Simulation summary

tetragonal La₃ZrIr₂Rh₂ (#99), lattice parameters set to Y₃ZrIr₂Rh₂ values by DFT (r2SCAN) -> theoretical band gap Eg 0.00 eV
rhombohedral Sc₂FeCo₃ (#166), (0001)-plane biaxial strain: -1.6% by DFT (PBEsol) -> total energy per atom referenced to zero strain 5.105 meV per atom, avg. in-plane stress (+ = tension) -4.204 GPa
hexagonal BaAu₂ (#191) by DFT (PBEsol) -> N(E) within ~0.2 eV of EF 0.317 states/eV per atom, GH 18.41 GPa, E_Hill 49.51 GPa, c11 102.9 GPa, c12 73.37 GPa, c13 34.68 GPa
La4PTe3 (R-3m) by HSE12s -> theoretical band gap Eg 0.00 eV
VReFe4 (F-43m) by DFT (LDA) -> atomic volume 11.0 Å³/atom
orthorhombic VMn (#74) by DFT (PBEsol) -> enthalpy of formation -0.24 eV atom⁻¹
2H-NbS₂ (#194) by rev-vdW-DF2 -> N(E) within ~0.2 eV of EF 0.917 states/eV per atom
Sc5BiTe4 (Immm) by r2SCAN+D3(BJ) -> N(E) within ~0.2 eV of EF 0.649 states/eV per atom